compound  space group  case  functional  third-order force as a percentage of the second-order force for classical thermal displacements  % of heat-carrying phonon scattering from 4ph processes  percentage of lattice thermal conductivity from wave-like tunnelling
Cd1 Cl2 O1 Pb1  P2_1/c, #14  for T = 300 K  r2SCAN meta-GGA  22  13  20
Er2 O9 Se3  P-1, #2  for T = 300 K  r2SCAN meta-GGA  16  19  16
ordered MoSe1.5S0.5  P3m1, #156  for T = 600 K  r2SCAN+rVV10  17  4  0.00
Al1 Se1  C2/m, #12  for T = 300 K  r2SCAN+rVV10  17  7  1
Cu1 Fe1 O5 P1  Pnma, #62  for T = 600 K  r2SCAN+U  21  17  28
Ac4 F2 O2 S3  P-3m1, #164  for T = 300 K  r2SCAN meta-GGA  15  5  3
F1 O3 Sc1 Te1  Pnna, #52  for T = 300 K  r2SCAN meta-GGA  17  11  27
Al1 La1 O3  Cmcm, #63  for T = 300 K  r2SCAN meta-GGA  14  5  11
beta-TaON  P21/c  at 300 K  r2SCAN meta-GGA  11  2  1
Hf4 Mn1 O24 P6  R-3, #148  for T = 300 K  r2SCAN+U  12  27  32
Ba6 Se4 Te1  Cmcm, #63  for T = 300 K  r2SCAN+rVV10  22  14  9
monoclinic TaS3  P2_1/m, #11  for T = 600 K  r2SCAN+rVV10  20  9  7